vdW-DF run on MoSn2S6 (C2/m), sheet, 1 layer finished: net magnetic moment μ = 0.11 Bohr magnetons per atom
revPBE run on trigonal SnSi₂ (P3̄m1), phosphorus atom occupying a silicon lattice site (next to 1 Si and 3 Sn), 1 in 16 (remark: doubtful) finished: energy of substitution = -0.07 eV
DFT-PBE run on (100) orthorhombic ordered Ti₀.₅Zr₀.₅ surface (Pmmn), 10.7 Å film finished: WF = 2.61 eV
DFT-PBEsol run on SiSn (Imm2) finished: computed HOMO-LUMO gap = 0.000 eV
HSE06@PBE run on stishovite (SiO₂), (110) slab, 8.9 Å film finished: electron affinity (EA) = 3.56 eV; vs measured: SiO2 (amorphous): electron affinity = 0.9 eV (298 K)
DFT-PBEsol run on rhombohedral GeSi₁₃ (R3m), neutral vacancy on the silicon sublattice (site 6 of 13), 42-atom cell, Si-rich (remark: doubtful) finished: formation energy E_f = 3.31 eV
DFT (LDA) run on (101̄0) trigonal KTlCl₂ surface (P3̄m1), 11.2 Å film (remark: doubtful: it includes the strain energy of another functional's geometry) finished: γ_surf = 0.22 J m⁻²
DFT-PBEsol run on trigonal TlIn₂P₃ (P3m1) finished: formation energy per atom = -0.07 eV atom⁻¹
DFT-r2SCAN run on (010) orthorhombic AgInBi surface (Imm2), 10.6 Å film finished: WF = 4.20 eV
HSE06@PBE run on GeSe, sheet finished: electron affinity (EA) = 3.17 eV
MACE-MPA-0 (machine-learned potential) run on Li2NbBiO6 (R-3), (11-20) surface, 10.4 Å film finished: γ_surf = 0.67 J m⁻²
GLLB-SC run on monoclinic ordered MoS₁.₅Te₀.₅ (Cm), freestanding sheet, 2 layers finished: m_e* = 0.50 m₀